Computed values

crystal & symmetry & functional & remark & ΔE$_f$ [eV per atom] & experiment \\
\hline
LaInZnTe2Se & Pm & MACE-MPA-0 (machine-learned potential) & - & -0.9 & - \\
Lu$_4$Te$_3$S$_3$O & C2 & DFT-PBEsol & - & -1.8 & - \\
Y$_2$PdAg & P4/mmm & DFT-r2SCAN & - & -0.6 & - \\
Ni$_2$AuIn$_2$ & P4/mbm & BEEF-vdW & doubtful: it includes the strain energy of another functional's geometry & -0.1 & - \\
Cd2Zn4S2TeSe3 & C2 & PET-OMat-S (machine-learned potential) & - & -0.5 & - \\
TlCrVI$_6$ & P312 & DFT-HSE06 & doubtful: it includes the strain energy of another functional's geometry & -0.9 & - \\
Pd2Co2Ni2SiGe2 & Pm & DFT-PBEsol & - & -0.4 & - \\
W2MoSiC4 & P3m1 & DFT (LDA) & doubtful: it includes the strain energy of another functional's geometry & 0.4 & - \\
PdNb$_2$Te$_6$ & C2/m & r2SCAN-L & doubtful: it includes the strain energy of another functional's geometry & -0.5 & - \\
Zr$_3$NbCu$_2$ & P4/mmm & DFT-r2SCAN & - & 0.0 & - \\
zinc(II) bromide & I$\bar{4}$2d & PET-OMAD-S (machine-learned potential) & - & -1.0 & ZnBr2 (tetragonal, I41/acd): formation enthalpy -329.7 kJ/mol (298 K) \\
Zn$_4$Te$_3$Se & R$\bar{3}$m & DFT (LDA) & doubtful: it includes the strain energy of another functional's geometry & -0.4 & - \\
HfZr7C4N & R3m & DFT-PBEsol & - & -1.0 & - \\
Sr$_2$Au$_2$Al & Fdd2 & MS1 & doubtful: it includes the strain energy of another functional's geometry & -0.7 & - \\
HfSb3 & Cmcm & PET-OMat-S (machine-learned potential) & - & -0.2 & - \\
TiIrGe & P$\bar{6}$2m & DFT-r2SCAN & - & -0.8 & - \\
Pt$_2$Cu & Cmcm & PET-OMat-S (machine-learned potential) & - & -0.1 & - \\
Sn$_2$Ge$_7$Si$_3$ & Cm & r2SCAN+D3(BJ)-ATM & - & 0.1 & - \\
Pd$_6$AuIn$_5$ & Immm & vdW-DF2 & doubtful: it includes the strain energy of another functional's geometry & -0.2 & - \\
Ag$_6$Al & R$\bar{3}$ & DFT-r2SCAN & - & 0.0 & - \\
Zn$_4$SSe$_2$Te & R3m & r2SCAN+D3(BJ) & - & -0.8 & - \\
BaSrMgAs$_2$ & Cmc2$_1$ & PET-MAD-S 1.6 (machine-learned potential) & - & -1.3 & - \\
Al$_2$B$_2$P$_3$As & P3m1 & N12 & doubtful: it includes the strain energy of another functional's geometry & -0.1 & - \\
TaNb$_3$S$_8$ & Immm & DFT-PBEsol & - & -1.0 & - \\